Computed values

Calculations on the reaction SiH4(g) + H* → SiH3* + H2(g) (exchange with a surface group; the molecule's Si atom gives one of its own H atoms to the leaving group, and takes the surface's) at a surface Si atom on hydrogen-passivated silicon (001) 2×1 surface at +3.0% strain parallel to the surface (surface cell area 2.51 nm²) with HSE06-D3(BJ)//r2SCAN+rVV10 (remark: not checked against measurements) yield a ΔE_ads before reaction (negative if bound) of -0.31 eV, a ΔE_rxn from the separated reactants to the separated products of -0.27 eV, an energy of the adsorbed products relative to the separated reactants, before desorption of -0.30 eV and an energy cost of desorbing the gaseous product from the surface of 0.02 eV.
Calculations on a Ga atom (neighbours O at 1.81, 1.82, 1.85 and 1.91 Å; nearest metal In at 3.05 Å; 3.91 Å from the defect) at interstitial H (charge +1; as a hydroxyl; nearest metals In at 2.8 Å, Ga at 2.9 Å, In at 2.9 Å, In at 3.1 Å and In at 3.1 Å) in amorphous InGaO_x (In/Ga = 3/1) with HSE06 on r2SCAN geometries (remark: such values missed their lab check; a learned potential made the glass; includes a lasting rearrangement of the glass) yield a C_Q(⁷¹Ga) of 21.1 MHz and an EFG asymmetry parameter η of 0.51.
With harmonic transition-state theory on optB88-vdW//rev-vdW-DF2, we obtain for the reaction Cu(hfac)2* → Cu(CF3C(O)CC(CF3)O)(hfac)* + H* on Al-terminated θ-CuAl2(001) (hfac: hexafluoroacetylacetonate) (remark: the same calculation in rev-vdW-DF2 missed its lab check on barriers; the surface itself rearranges; it probably has a faster way to split) a log10 of the forward rate constant in s⁻¹ at 200 °C of -7.6, a log10 of the forward rate constant in s⁻¹ at 300 °C of -4.0, a log10 of the forward rate constant in s⁻¹ at 400 °C of -1.4, a common logarithm of the rate constant of the back reaction in s⁻¹ per site, at 300 °C and unit coverages of 0.5 and a log10 of the reactive sticking probability at 300 °C of 0.0.
With r2SCAN, we obtain for a Zn atom (bonded to 5 O; to 3 O without the defect; 3.73 Å from the defect) at an O vacancy holding one H (charge -1; as H on metal; the missing O was bonded to 1 In and 3 Zn; nearest metals Zn at 1.9 Å, Zn at 2.0 Å, Zn at 2.1 Å, In at 2.1 Å and Zn at 3.0 Å) in amorphous InZnO_x (In/Zn = 1/3) (remark: such values missed their lab check; a learned potential made the glass; it may ionize in a larger cell; metals trap two of the electrons, and in HSE06 such forms are almost never as stable as charge +1) a ⁶⁷Zn quadrupole coupling constant (C_Q) of 16.2 MHz and an EFG asymmetry parameter η of 0.46.